4H-SiC (P63mc) with Ti on 6.25% of the Si sites (3.0×10²¹ cm⁻³), periodic array of neutral dopants, site beside 4 C (quasi-cubic), at the undoped r2SCAN lattice, site symmetry 3m, no spin-orbit coupling | LAK on r2SCAN geometries (remark: not checked against measurements; another form is close in energy, and other methods may prefer it) | centroid of the Ti d resonance in the conduction band with respect to the VBM 3.74 eV | lower edge of the Ti d level in the conduction band relative to the VBM 2.95 eV | energy above the valence band edge of the top of the Ti d level in the conduction band 5.79 eV | fractional occupation of the Ti d level in the conduction band 0.0 % | dopant (Ti) contribution to the Ti d level within the conduction band (CB) 65 %
heavily Ti-doped Si3Ge (P-4m2) with 2.08% substitution on the Si sublattice (7.5×10²⁰ cm⁻³), ordered alloy, periodic array of neutral dopants, site beside 2 Si and 2 Ge, at the undoped r2SCAN lattice, no spin-orbit coupling | r²SCAN (remark: not checked against measurements) | centroid of the Ti d resonance in the conduction band with respect to the VBM 1.24 eV | lower edge of the Ti d level in the conduction band relative to the VBM 0.73 eV | energy above the valence band edge of the top of the Ti d level in the conduction band 2.34 eV | fractional occupation of the Ti d level in the conduction band 0.0 % | dopant (Ti) contribution to the Ti d level within the conduction band (CB) 54 %